First-principles data

anisotropic Eliashberg theory in r2SCAN run on orthorhombic ordered TiGe1.5Si0.5 [C222_1, #20] finished: Tc (anisotropic Eliashberg, r2SCAN, any SOC correction included) = 0.0 K
anisotropic Eliashberg theory in r2SCAN run on orthorhombic ScGeSi [Cmcm, #63] finished: Tc (anisotropic Eliashberg, r2SCAN, any SOC correction included) = 0.6 K